Computed values

formula & space group & theory & result \\
\hline
AgVAs2S6 & P1 & r2SCAN+rVV10 & bulk modulus 35 GPa \\
Cr9FeB6 (chromium iron boride) & I4/m & r²SCAN & volume 9.1 Å³ per atom \\